ordered BaIn<sub>2.5</sub>Al<sub>1.5</sub> [P-4m2] (+0.75% biaxial strain in the (001) plane) was studied in GGA-PBEsol (remark: doubtful), where its average DOS within approximately ±0.2 eV of the Fermi level equals 0.311 states/eV per atom.
Cu<sub>5</sub>AuPt<sub>4</sub> [P4/mmm] was studied in GGA-PBEsol, where its lattice constant a equals 2.747 Å, its cell length c equals 17.81 Å, its mass density equals 16.00 g cm⁻³ and its average nearest-neighbour interatomic distance equals 2.627 Å.
Within GGA-PBEsol, CeMnOTe2 [C2/m] is found to have an average DOS within approximately ±0.2 eV of the Fermi level of 1.804 states/eV per atom, a spin polarisation near the Fermi level of 54.48 % and a max. atomic spin moment m<sub>s</sub> of 3.905 Bohr magnetons.
Within MACE-MPA-0+D3(BJ) (machine-learned potential), C<sub>3</sub>H<sub>5</sub>N<sub>3</sub>O<sub>8</sub> [Cmc2<sub>1</sub>] (at 4 GPa) is found to have a lowest zone-center optical phonon frequency (negative if imaginary) of -44.87 cm⁻¹.